Simulation summary

Ni5Zn2 (Cccm) was studied in r²SCAN, where its nearest neighbours (Ni–Ni) equals 2.38 Å and its nearest neighbours (Ni–Zn) equals 2.47 Å.
Within r²SCAN, Co2LaRu (#160) is found to have a nearest neighbours (Co–Co) of 2.44 Å, a nearest neighbours (Co–Ru) of 2.45 Å and a nearest neighbours (La–Co) of 2.82 Å.
Within r2SCAN+U+rVV10, Br12HgNi5 (#12) is found to have a nearest neighbours (Ni–Br) of 2.56 Å and a nearest neighbours (Hg–Br) of 2.77 Å.
Within r2SCAN+rVV10, AmBr6Fr (#166) is found to have a nearest neighbours (Am–Br) of 2.70 Å and a nearest neighbours (Fr–Br) of 3.83 Å.
C10H18Cl3N2O5Tb (#2) was studied in r2SCAN+rVV10, where its nearest neighbours (H–O) equals 0.97 Å, its nearest neighbours (H–C) equals 1.08 Å, its nearest neighbours (N–C) equals 1.34 Å, its nearest neighbours (H–Cl) equals 2.01 Å and its nearest neighbours (Tb–O) equals 2.32 Å.
Within r²SCAN, TaV2Ir (P42/mmc) is found to have a nearest neighbours (V–V) of 2.41 Å, a nearest neighbours (Ta–Ta) of 2.51 Å and a nearest neighbours (V–Ir) of 2.71 Å.
Ca2Ge3Pt4Ti (#115) was studied in r²SCAN, where its nearest neighbours (Pt–Ge) equals 2.45 Å, its nearest neighbours (Ti–Pt) equals 2.57 Å and its nearest neighbours (Ca–Ge) equals 3.11 Å.
FeO6SbSn (#163) was studied in r2SCAN+U, where its nearest neighbours (Sb–O) equals 1.99 Å, its nearest neighbours (Sn–O) equals 2.06 Å and its nearest neighbours (Fe–O) equals 2.08 Å.
Rh2FeGe (P4/mmm) was studied in r²SCAN, where its nearest neighbours (Rh–Fe) equals 2.62 Å and its nearest neighbours (Rh–Ge) equals 2.62 Å.
Within r2SCAN+U, BaNpO6V (#149) is found to have a nearest neighbours (V–O) of 1.94 Å, a nearest neighbours (Np–O) of 2.06 Å and a nearest neighbours (Ba–O) of 2.70 Å.
BaI4Pb (#12) was studied in r2SCAN+rVV10, where its nearest neighbours (Pb–I) equals 3.22 Å and its nearest neighbours (Ba–I) equals 3.41 Å.
Within r²SCAN, K2Np2O7 (#74) is found to have a nearest neighbours (Np–O) of 1.84 Å and a nearest neighbours (K–O) of 2.62 Å.
Fr2Cu2HfSe4 (C222) was studied in r2SCAN+rVV10, where its nearest neighbours (Cu–Se) equals 2.50 Å, its nearest neighbours (Hf–Se) equals 2.51 Å and its nearest neighbours (Fr–Se) equals 3.72 Å.
Within r2SCAN+rVV10, Cs10I4O3 (#139) is found to have a nearest neighbours (Cs–O) of 2.73 Å and a nearest neighbours (Cs–I) of 3.93 Å.
VNi15Si4 (P4/mmm) was studied in r²SCAN, where its nearest neighbours (Ni–Si) equals 2.42 Å, its nearest neighbours (Ni–Ni) equals 2.45 Å and its nearest neighbours (V–Ni) equals 2.46 Å.
HfNi2Si2 (#129) was studied in r²SCAN, where its nearest neighbours (Ni–Si) equals 2.21 Å and its nearest neighbours (Hf–Si) equals 2.81 Å.
Within r²SCAN, Al4FeRh5 (#123) is found to have a nearest neighbours (Rh–Al) of 2.56 Å and a nearest neighbours (Fe–Rh) of 2.60 Å.
F2FrI (#166) was studied in r²SCAN, where its nearest neighbours (I–F) equals 2.10 Å and its nearest neighbours (Fr–F) equals 3.11 Å.
Y4CuTe (Pnma) was studied in r²SCAN, where its nearest neighbours (Y–Cu) equals 2.86 Å and its nearest neighbours (Y–Te) equals 3.19 Å.
NiSn2Ti6 (#189) was studied in r²SCAN, where its nearest neighbours (Ti–Ni) equals 2.44 Å and its nearest neighbours (Ti–Sn) equals 2.85 Å.
La3P5Zr (#193) was studied in r²SCAN, where its nearest neighbours (Zr–P) equals 2.66 Å, its nearest neighbours (La–P) equals 2.98 Å and its nearest neighbours (P–P) equals 3.00 Å.
Within r²SCAN, Mo4Na4O16Th (#88) is found to have a nearest neighbours (Mo–O) of 1.73 Å, a nearest neighbours (Na–O) of 2.34 Å and a nearest neighbours (Th–O) of 2.41 Å.
Ag3La6N2 (#139) was studied in r²SCAN, where its nearest neighbours (La–N) equals 2.28 Å and its nearest neighbours (La–Ag) equals 3.16 Å.
Within r²SCAN, Hf6SbSn (#200) is found to have a nearest neighbours (Hf–Hf) of 2.77 Å, a nearest neighbours (Hf–Sb) of 3.11 Å and a nearest neighbours (Hf–Sn) of 3.11 Å.
Within r²SCAN, AuMg2Ni2Sc5 (#127) is found to have a nearest neighbours (Sc–Ni) of 2.55 Å, a nearest neighbours (Sc–Au) of 2.90 Å and a nearest neighbours (Mg–Ni) of 3.05 Å.
Within r²SCAN, Au2GaZn8 (#12) is found to have a nearest neighbours (Zn–Zn) of 2.53 Å, a nearest neighbours (Zn–Ga) of 2.57 Å and a nearest neighbours (Au–Zn) of 2.64 Å.
Rb2STe (#62) was studied in r2SCAN+rVV10, where its nearest neighbours (Te–S) equals 2.56 Å and its nearest neighbours (Rb–S) equals 3.29 Å.
GaSe8Ti5 (#1) was studied in r²SCAN, where its nearest neighbours (Ti–Se) equals 2.48 Å and its nearest neighbours (Ga–Se) equals 2.78 Å.
Within r2SCAN+rVV10, hafnium ditelluride (#166) is found to have a nearest neighbours (Hf–Te) of 2.88 Å.
Within r²SCAN, AgCu3Ge4Sr2 (#115) is found to have a nearest neighbours (Cu–Ge) of 2.46 Å, a nearest neighbours (Ag–Ge) of 2.58 Å and a nearest neighbours (Sr–Ge) of 3.27 Å.
Ag5Al7 (Amm2) was studied in r²SCAN, where its nearest neighbours (Ag–Al) equals 2.70 Å and its nearest neighbours (Al–Al) equals 2.78 Å.
Ag4F7Mg (#12) was studied in r²SCAN, where its nearest neighbours (Mg–F) equals 1.88 Å and its nearest neighbours (Ag–F) equals 2.24 Å.